Simulation summary

At the MACE-MPA-0 (machine-learned potential) level, CoNiPt2 (P-6m2, No. 187) shows a cell volume per atom of 13.7 Å³ per atom.
According to r2SCAN+D3(BJ), C18H12Br4 (P-1, No. 2) has a density ρ of 2.118 g cm⁻³, a mean NN distance of 1.234 angstrom, a cell parameter a of 7.076 angstrom, a unit cell dimension b of 7.504 angstrom, a length of lattice vector c of 8.941 angstrom and an average distance from the Br site to the atoms in its nearest-neighbour shell of 1.900 angstrom.
According to r2SCAN0+SOC, Cd4MgHgSe4Te2 (Pmm2, No. 25) (at a pressure of 1.5 GPa) has a calculated E_gap of 1.92 eV.
At the r²SCAN level, BaBiSbB2O7 (R3, No. 146) shows a harmonic mean of the directional hole effective masses of 1.258 m0.
According to MS2, MnPt6In (P4/mmm, No. 123) has a cell volume per atom of 15.1 Å³ per atom.
At the GW (G₀W₀@HSE06) level, MgCdZnSe3 (P6_3mc, No. 186) (at a pressure of 1.5 GPa) shows a strong-absorption onset (α = 10 μm⁻¹) of 4.033 eV, a reflectance R at λ = 589 nm of 16.28 %, an index of refraction at 589 nm of 2.353, an absorption index k at 589 nm of 0.000, an index of refraction at 193 nm of 2.580 and an absorption index k at 193 nm of 1.518.
According to GGA-PBEsol, CrBi4Te7 (C2/m, No. 12) ((010) in-plane biaxial strain of +0.8%) has a density of states N(E) averaged over approximately E_F ± 0.4 eV of 0.279 states/eV per atom, a spin polarization near E_F of 48.82 %, a maximum spin magnetic moment on a single atom of 3.524 μ_B, a strain energy of 0.724 meV atom⁻¹ and a mean in-plane stress (negative in compression) of 0.470 GPa.
At the r²SCAN level, Ga5N3P2 (R3m, No. 160) (under biaxial strain of +3% in the (0001) plane, other dimensions fixed) shows a mean NN distance of 2.068 angstrom, a shortest center-to-vertex distance in the Ga coordination polyhedron of 1.955 angstrom and a first-shell Ga bond distance (max.) of 2.345 angstrom.
According to AM05, Mg2Ga (P-62c) (at 8 GPa) has a calculated E_gap of 0.00 eV.
According to HSE, Ru2Al3 (I4/mmm, No. 139) (-0.75% [100] uniaxial strain) has a density of states N(E) averaged over approximately E_F ± 0.2 eV of 0.185 states/eV per atom.
According to GGA-PBEsol, YWN3 (P2_1/m, No. 11) has a G_VRH of 41.48 GPa, a VRH-averaged elastic modulus E of 108.6 GPa, a Poisson's ratio (Hill) of 0.309, a polycrystalline P-wave velocity of 4.704 km s⁻¹ and a v_t (polycrystal) of 2.472 km s⁻¹.
According to GGA-PBEsol, CoNi2In3 (P-3m1) has a c13 of 87.73 GPa, a c33 of 236.6 GPa, a c44 of 31.72 GPa, a maximum spin magnetic moment on a single atom of 0.530 μ_B, a Poisson's ratio (Hill) of 0.376 and a polycrystalline P-wave velocity of 4.394 km s⁻¹.